Simulation summary

Formula  Symmetry  System  Functional  Remark  Result
α-Al$_{2}$O$_{3}$(0001) (hydroxylated, bridging OH: 15.3 nm⁻²)  -  band of the Mo-O stretch of O bonded to Mo (one mode per cell) at the reacting site after the step O-H* + MoOCl4 → O-MoOCl3* + HCl, cell area 1.4 nm²  r2SCAN+rVV10  not checked against measurements; the product may have lower forms  integrated IR absorption intensity per cell, polarised along the surface normal 5.0 km/mol
a-InGaZnO (In:Ga:Zn = 2:1:1)  -  Ga atom (bonded to 4 O; to 5 O without the defect; 3.39 Å from the defect) at interstitial H (charge -1; as H on metal; nearest metals Zn at 1.6 Å, In at 2.1 Å, Ga at 2.7 Å, Zn at 2.8 Å and In at 3.2 Å)  DFT (r2SCAN)  not checked against measurements; a learned potential made the glass; usually not the lowest form at this charge; without the cell's charged background, about 0.2 eV higher per unit of positive charge; with the core hole its sign may differ  initial-state Ga 1s core-level binding energy shift relative to the Ga average in the defect-free film 0.24 eV; defect-induced initial-state shift in the Ga 1s binding energy of the same atom -0.08 eV
interstitial F at the metastable form of the coincidence interface of Al-terminated θ-CuAl2(001) with Ta-terminated WC-type TaN(0001)  -  1 solute per 1.08 nm², 3:15 surface unit cell match, twist angle 15°, TaN strain 0.1% and -3.7%  DFT (r2SCAN)  not checked against measurements; an idealized interface, with no sites tried inside the TaN; the clean interface may be only metastable; the host has moments that may be an artifact; the conductor would break within itself first; the fracture surfaces are metastable  interstitial-solute segregation energy to the CuAl$_{2}$ fracture surface from bulk CuAl$_{2}$ (negative for favorable segregation) -1.63 eV
reaction Mo((CH3)3CNH)((CH3)3CN)(NH)* → Mo((CH3)3CN)(NH)* + (CH3)3CNH* on Mo/N-terminated β-Mo2N(001)  -  -  rev-vdW-DF2  this method missed its lab check; the program warned about an electronic state  activation barrier relative to the adsorbed reactant 0.56 eV
the gas-phase dissociative ionization e⁻ + AlMe2(SiH3) → AlMe(SiH3) + CH3⁺ + 2 e⁻  -  -  B2GP-PLYP-D3(BJ)//ωB97X-D3(BJ)  not checked against measurements  thermochemical threshold E$_{th}$(0 K) 13.13 eV
monoclinic HfO2  P21/c  interstitial B, net spin 1 μB at charge +2 and 0 μB at charge +1, in a metastable form at charge +2  DD-r2SCAN  one charge is never the lowest (negative U); such values missed their lab check  spectral width of the emission at T = 0 K (e⁻ capture, initial q = +2) 0.58 eV
normal Si-O bond near the interface of a-SiO$_{2}$ on a-InGaZnO$_{4}$  -  0.1 Å into the amorphous InGaZnO4 from interface 2, total charge 0, reaction: Si-O + HF → Si-F + H-O  hybrid DFT (HSE06)  one path at one site in one model; may include a change elsewhere in the stack; not checked against measurements  forward activation energy 1.42 eV; activation energy of the reverse reaction 1.14 eV; E$_{FS}$ − E$_{IS}$ 0.28 eV
clean (110) surface of tungsten  -  reaction SiMe2Cl2 → SiC2H6* + Cl* + Cl* (in which further bonds part too; SiMe2Cl2 = dichlorodimethylsilane), 1.13 nm² surface unit cell, gas-phase pressure of 10 Pa  transition-state theory on optB88-vdW//r2SCAN+rVV10  r2SCAN+rVV10 missed its lab check on sticking probabilities; other bonds change too  log10 of the net rate per site in s⁻¹ at 150 °C, ignoring competing reactions 2.7; log10 of the net rate per site in s⁻¹ at 250 °C, ignoring competing reactions 2.1; log10 of the net rate per site in s⁻¹ at 350 °C, ignoring competing reactions 1.8; log10 of the net rate per site in s⁻¹ at 450 °C, ignoring competing reactions 1.6
the third transition state in the aqueous oxidation of the Ge-Si bond of Ge(OSiH3)3-SiH3 (a cluster model of SiGe under its native oxide) by peracetic acid  -  3 further explicit waters, etchant at 1 mol/L, multistep oxidation; at this point: 2 Ge-O bonds form and O-O breaks  B3LYP-D4/C-PCM  -  Ge-Si bond distance (bond to the leaving group) 4.801 angstrom; unsigned wavenumber of the imaginary mode 430 cm-1; length of the forming Ge–O bond 2.372 angstrom; angle between the incoming and leaving groups at the reaction center 142 °
gas-phase dissociative ionization e⁻ + TaCl3(NMe2) → TaCl3 + NMe2⁺ + 2 e⁻  -  -  PBE0-D3(BJ)//ωB97X-D3(BJ)  not checked against measurements; a ground state's spin is unsure; the ion is taken intact, though it has a lower isomer  thermochemical threshold E$_{th}$(0 K) 12.48 eV
rearranged, fluorinated (10$\bar{1}$0) surface of wurtzite ZnO with fluorine on it, after adsorbing 3.0 molecules of HF per square nanometer  -  removal of one surface atom as ZnF2(g), 1.34 nm² surface cell  RPBE//r2SCAN+rVV10  not checked against measurements; a rebuilt layer, which a real surface needn't reach; an upper bound  energy required for removal at the least strongly held site found, any ligands being taken from the surface 1.90 eV
(110) facet of ZnF$_{2}$  -  ligand transfer F* + BCl3 → Cl* + BFCl2, which hands Cl to a top Zn atom (originally bonded to 5 F), 1.65 nm² surface cell  r2SCAN+rVV10  not checked against measurements  reactant adsorption energy before reaction (negative means binding) -1.35 eV; reaction energy ΔE = E(separated products) − E(separated reactants) -0.86 eV